When Mn4NI5 (I-4, no. 82) is calculated with r2SCAN+U, the calculated min. direct gap is 2.55 eV.
We ran r2SCAN meta-GGA on BaYO(BO3) (P-6, no. 174) and found that its electronic dielectric permittivity ε_el (r2SCAN meta-GGA) is 3.40.
When L12 Cu3Au (Pm-3m) is calculated with DFT (PBE), the elastic shear modulus is 46 GPa and the elastic modulus (E) is 124 GPa. In experiments on Cu3Au (fcc, Fm-3m), the Young's modulus is 114.74 GPa (polycrystal).
We ran r2SCAN+D4 on C4OS5 (P2_1, no. 4) and found that its ΔE_f is 0.10 eV atom⁻¹.
When Eu2Be2AsP (P-6m2, no. 187) is calculated with r2SCAN meta-GGA, the max. atomic moment is 6.88 Bohr magnetons, the saturation magnetization is 1.56 T, the absolute value of the spin polarization at E_F is 5 % and the lowest energy among non-FM spin configurations, referenced to FM is 5 meV per magnetic atom.
When Ta6Nb4Os2Au3(001) (Cmmm, no. 65) is calculated with r2SCAN meta-GGA, the surface energy σ is 2.65 J/m2.
When BaMgO2 (P3_121, no. 152) is calculated with r2SCAN+rVV10, the net magnetization is 0.00 μB per atom.
We ran DFT (PBE) on GdNiCu2 (R-3m) and found that its volume is 15.7 Å³ per atom.